Calculated properties

1. reaction NH3* → NH2* + H* on Ru(0001) precovered with 0.6 cymene per nm², 1.59 nm² cell, cymene: p-cymene: harmonic transition-state theory on rev-vdW-DF2 (remark: this method missed its lab check on clean surfaces' barriers; any barrier to entering the layer is left out) log10(s_r) at 300 °C, with s_r the reactive sticking coefficient without blocking by the layer -3.6
2. reaction Rh(acac)3* → Rh(CH3C(O)CHC(CH2)O)(acac)2* + H* on Rh(111) precovered with 1.3 acac per nm², 1.57 nm² cell, acac: acetylacetonate: harmonic transition-state theory on optB88-vdW//rev-vdW-DF2 (remark: the same calculation in rev-vdW-DF2 missed its lab check on clean surfaces' barriers; any barrier to entering the layer is left out; may be too fast, as any rise to the separated fragments isn't counted) log10(s_r) at 300 °C, with s_r the reactive sticking coefficient without blocking by the layer 0.0
3. dissociation of adsorbed MoO₂Cl₂ into adsorbed MoOCl₂ and O on Cl-precovered Mo(110) (8.0 Cl atoms per nm²), 1.12 nm² cell: harmonic transition-state theory on RPBE//rev-vdW-DF2 (remark: the saddle has no imaginary mode on a rigid slab; the layer rearranges into a higher form than its reference, and a lower one may exist; may be too fast, as any rise to the separated fragments isn't counted) log10(s_r) at 300 °C, with s_r the reactive sticking coefficient without blocking by the layer -22.8